First-principles data

* tetragonal Ti5Co4Al (space group P4/mmm): EAM (force field) (remark: doubtful: it relaxed to a cell whose proportions differ from the given one's by over 8%; without LO-TO splitting) highest Γ-point phonon frequency 299 1/cm
* rhombohedral Li2HCl (space group R-3m), biaxially strained by +1% in the (0001) plane: PET-OMat-S (machine-learned potential) (remark: without LO-TO splitting) highest Γ-point phonon frequency 749 1/cm
* trigonal Hf10Ga6N (space group P-31m): DFT (PBEsol) (remark: without LO-TO splitting) highest Γ-point phonon frequency 456 1/cm
* Ag5Li4 (space group I4/mmm): PET-OMat-S (machine-learned potential) (remark: without LO-TO splitting) highest Γ-point phonon frequency 338 1/cm
* tetragonal MoSiC2 (space group P-4m2), under an applied pressure of 5 GPa: DFT-LDA (remark: without LO-TO splitting) highest Γ-point phonon frequency 747 1/cm
* trigonal LuTiTaO6 (space group P-31c): SevenNet-0 (machine-learned potential) (remark: without LO-TO splitting) highest Γ-point phonon frequency 726 1/cm
* tetragonal HfTiN (space group P4/nmm): BEEF-vdW (remark: without LO-TO splitting) highest Γ-point phonon frequency 499 1/cm
* NbCo4Pt (space group F-43m): PET-OMat-S (machine-learned potential) (remark: without LO-TO splitting) highest Γ-point phonon frequency 346 1/cm